At the HSE06 on r2SCAN+rVV10 geometries level, polar Pca2₁ HfO2 containing Gd on 6.25% of cation sites together with compensating O-site vacancies on 1.56% of O sites ((111) film at +2% biaxial strain, one quasi-random Hf30Gd2O63 cell, uniform polarization reversal through the tetragonal structure) (remark: not checked against measurements; the tetragonal structure is no minimum here, so the path may pass by others) shows a switching barrier of 55.3 meV per formula unit. At the r2SCAN on HSE06 geometries level, the Zr–Sc complex (Zr(Al)–Sc(Al)) in AlN (charge -1, spin 1, about Cs symmetry, nucleus: Al with 4 N at 1.83 to 1.90 Å, 3.24 Å from the atom with the most spin, mean of 2 alike) (remark: the isotropic part lacks core polarization) shows an isotropic ²⁷Al hyperfine coupling a of 12.7 MHz and an axial ²⁷Al hyperfine coupling b (A∥ = a + 2b) of 0.77 MHz. At the harmonic transition-state theory on optB88-vdW//rev-vdW-DF2 level, the surface reaction AlCl3(ads) → AlCl2(ads) + Cl(ads) on IrAl(110) (Al/Ir termination, Al precoverage 3.9 nm⁻²) (1.02 nm² cell) (remark: the same calculation in rev-vdW-DF2 missed its lab check on clean surfaces' barriers; may be too fast, as any rise to the separated fragments isn't counted) shows a log10 of the reaction probability per collision from the gas (300 °C) of 0.0. According to r2SCAN+rVV10, perovskite CaTiO3 with 1 K for Ca and 1 Ta for Ti in 8 formula units (one quasi-random cell, stress-free, space group P1, pseudocubic axes a ≤ b ≤ c) (remark: this method missed its lab check; the perovskite cell's tilts and polarity may come from its cation order; the cell is polar, so this may be a frozen ferroelectric's response) has a soft-mode frequency along a of 73 cm-1, a soft-mode frequency along b of 73 cm-1, a soft-mode frequency along c of 195 cm-1, a soft-mode share of the ionic permittivity along a of 0.13, a soft-mode share of the ionic permittivity along b of 0.46 and a soft-mode share of the ionic permittivity along c of 0.11. At the HSE06//r2SCAN+rVV10 level, initially bare C-type (bixbyite) Y2O3(111) after HBr adsorption to a surface coverage of 0.5 per square nanometer (1.94 nm² cell) shows a highest occupied level of the slab's upper half (relative to vacuum) of -6.59 eV and a lowest unoccupied level of the slab's upper half (relative to vacuum) of -1.83 eV. At the harmonic transition-state theory on RPBE//rev-vdW-DF2 level, the reaction AlH3(N(CH3)3)* → AlH2(N(CH3)3)* + H* on Al-terminated θ-CuAl2(001) precovered with 2.2 hfac per nm² (1.83 nm² cell, hfac: hexafluoroacetylacetonate) (remark: the surface itself rearranges; the layer rearranges into a lower form than its reference; the layer has a lower arrangement that the search missed; counts from the reactant's rearranged layer; the top may be too high, as its layer is in a higher form than the reactant's; the search may have missed a lower arrangement of the layer; may be too fast, as any rise to the separated fragments isn't counted) shows a log10 of the forward rate constant in s⁻¹ (200 °C) of 10.3, a log10 of the forward rate constant in s⁻¹ (300 °C) of 11.0 and a log10 of the forward rate constant in s⁻¹ (400 °C) of 11.6. According to TASK on r2SCAN geometries, Si-substituted anatase TiO2 (I41/amd) ([Si] = 4.6×10²⁰ cm⁻³, 1.56% of Ti sites) (periodic array of neutral dopants, at the undoped r2SCAN lattice, no spin-orbit coupling) (remark: not checked against measurements) has a dopant scattering potential for electrons (rms matrix element times cell volume, between states 0.66 Å⁻¹ apart and 0.12 eV from the band edge) of 40 eV Å³. According to rev-vdW-DF2, the reaction SiH3CH3* → SiH2CH3* + H* on Ni/Si-terminated NiSi(111) precovered with 6.9 Cl per nm² (1.16 nm² cell) (remark: this method missed its lab check on clean surfaces' barriers; the saddle has no imaginary mode on a rigid slab; the surface itself rearranges; any barrier to entering the layer is left out) has an energy of the transition state relative to the gas-phase reactant of -0.06 eV. At the ωB97X-D3(BJ) level, the reactant complex of the gas-phase abstraction TiCpCl3 + SiCl3 → TiCpCl2 + SiCl4 (doublet) shows an entropy at 298 K and 1 bar relative to the separated reactants of -178.6 J/(mol K), a total Hirshfeld charge on the first reactant's atoms of 0.07 e and a net spin population on the first reactant's atoms of 0.09. According to HISS, the F–Pt complex (F(i)–Pt(Si)) in Si (net spin 0 μB at charge +1 and 1 μB at charge 0, in a metastable form at charge 0) (remark: it has rearranged away from the named sites; such values missed their lab check) has a vertical emission energy if radiative (electron capture at charge +1) of 0.29 eV, a vertical photoionization energy (electron release from charge 0) of 0.48 eV, a vertical emission energy if radiative (hole capture at charge 0) of 0.94 eV and a vertical photoionization energy (hole release from charge +1) of 1.13 eV. At the PBE0-D3(BJ)//ωB97X-D3(BJ) level, the gas-phase ligand exchange Cu(P(CH3)3)(acac) + BH3 → CuH(P(CH3)3) + BH2OC(CH3)(CHC(CH3)(O)) (acac: acetylacetonate) (remark: not checked against measurements) shows an activation enthalpy at 298 K (from separated reactants, singlet path) of 12.4 kJ/mol. According to HSEsol, B on Ga's site next to Cd on Ga's site in wurtzite GaN [P63mc] (in its lowest form at each charge) (remark: not checked against measurements) has a transition level above valence band (0/-1) of 0.59 eV, a pressure coefficient of the transition level's height above the valence band (0/-1) of -2 meV/GPa and a pressure coefficient of the transition level's depth below the conduction band (0/-1) of 39 meV/GPa. At the LAK on r2SCAN geometries level, an O atom (bonded to 2 Ga and 1 Zn at 1.83 to 1.91 Å) in a-Ga-Zn-O (cation ratio Ga:Zn = 1:2) (defect-free, quenched sample 5) (remark: such values missed their lab check; a learned potential made the glass) shows a quadrupole coupling C_Q of ¹⁷O of 5.44 MHz. According to r2SCAN+rVV10, the band of the symmetric N-H stretch of weakly hydrogen-bonded NH2 bonded to Hf and Si (2 modes per cell) at the reacting site after the step N-HfCl3* + N2H4 → N-HfCl2(NHNH2)* + HCl (earlier: HfCl4 binds at N-H and loses Cl as HCl) on β-Si3N4(0001) with NH2 and NH coverages of 6.0 and 6.0 nm⁻² (1.5 nm² cell) (remark: not checked against measurements; the product may have lower forms) has an infrared intensity (per cell, field normal to the surface) of 18 km/mol. According to rev-vdW-DF2, Mo(N(CH3)2)4 adsorbed on Mo(321) precovered with 7.2 C per nm² (1.67 nm² cell) (remark: this method missed its lab check on clean surfaces; the surface itself rearranges; an adsorbed state may be short-lived) has an adsorption energy (negative if bound) of -4.53 eV. At the RPBE//r2SCAN+rVV10 level, the ligand transfer F* + HI → I* + HF, which hands I to a top Al atom (originally bonded to 2 O and 2 F) on amorphous Al2O3 with 7.2 F per nm² (1.11 nm² cell) (remark: not checked against measurements; one patch of a glass that a learned potential made; the surface is metastable, as it has a lower form) shows an adsorption energy before reaction (negative if bound) of -0.15 eV, a reaction energy (from the separated reactants to the separated products) of 0.46 eV, a reaction energy (from the separated reactants to the adsorbed products, before desorption) of 0.40 eV and a desorption energy of the gaseous product of 0.05 eV. At the ωB97M-V//ωB97X-D3(BJ) level, gaseous Ge(NH2)(dmamp) (name: amido(1-dimethylamino-2-methyl-2-propoxo)germanium) (remark: not checked against measurements; the ion is at best metastable; a dipole-bound anion wouldn't show in this basis) shows an adiabatic electron affinity (the anion is rearranged) of -0.35 eV. According to HSE06 hybrid DFT, the N–Ag complex (N(O)–Ag(Zn)) in ZnO (charge +2, spin 1, about Cs symmetry, nucleus: Ag with 1 N at 2.13 Å and 2 O at 2.25 Å, part of the defect, 2.13 Å from the atom with the most spin) (remark: transition-metal guests' couplings missed their lab check; the orbital term is left out, and may be large) has a principal ¹⁰⁷Ag hyperfine value (smallest in size) of -43.1 MHz, a principal ¹⁰⁷Ag hyperfine value (middle in size) of -47.1 MHz, a principal ¹⁰⁷Ag hyperfine value (largest in size) of -63.1 MHz and a core-polarization part of the isotropic ¹⁰⁷Ag hyperfine coupling of 1.26 MHz. At the ωB97M-V/SMD//B3LYP-D4 level, the second TS in the aqueous W-O bond-breaking reaction between H2SO4 and the WO2(OH)-OWO2OH cluster model of WO3 (3 further explicit waters, etchant at 1 mol/L, its parts already together, a path on which the metal first binds the new group; at this point: W-O forms) shows a W-O Wiberg bond order (bond to the leaving group) of 0.94 and a W-O Wiberg bond order (forming bond) of 0.06. At the DLPNO-CCSD(T)/CBS//B3LYP-D4 plus ωB97M-V/SMD solvation with no outer waters level, the [Sn(C6H4O2)(OH)4]²⁻ + 2 H⁺ + 2 e⁻ ⇌ [Sn(C6H4O2)(OH)2]²⁻ + 2 H2O couple in water (ligand, in any protonation state: catecholate) (remark: the same calculation in ωB97M-V/SMD missed its lab check; the method's mean absolute error on like measurements is 0.29 V) shows a standard reduction potential vs SHE of -0.16 V. At the r2SCAN with HSE06 band edges level, Cr replacing Al in cubic ordered Ga0.75Al0.25P [P-43m] (an ordered alloy, with the pure elements as reservoirs) (remark: not checked against measurements) shows a formation energy with Fermi level in mid gap of 1.91 eV and a most stable charge with Fermi level in mid gap of 0.00 e. According to DD-r2SCAN, Ir replacing Zr in monoclinic ZrO2 (net spin 4 μB at charge +3 and 3 μB at charge +2) (remark: the spin is unsure; the host also self-traps holes; such values missed their lab check) has a vertical photoionization energy (hole release from charge +3) of 1.95 eV. At the HSE06 on r2SCAN+rVV10 geometries level, calcium and niobium co-doped zinc blende GaN, 8.33 at.% Ca and 4.17 at.% Nb on the cation sublattice (stress-free, one quasi-random Ga42Ca4Nb2N48 cell) (remark: this method missed its lab check) shows a computed band gap (counting any defect levels) of 2.3 eV. At the HSE06 hybrid DFT level, an N atom (bonded to 1 Si at 1.80 Å and 3 Ga at 2.00 to 2.02 Å; 3.3 Å from the defect's centre; 0.5 Å into the Al0.25Ga0.75N from the interface at the N face (000-1) of Al0.25Ga0.75N) at an N dangling bond (backed by two Al and one Ga) with O in place of the N (charge 0; 1.0 Å into the Al0.25Ga0.75N from the interface at the N face (000-1) of Al0.25Ga0.75N) in a stack of SiO2 on the polar faces of Al0.25Ga0.75N (remark: one small model of the interface) shows an intrinsic-atomic-orbital (IAO) charge of N (ground state) of -0.90 e.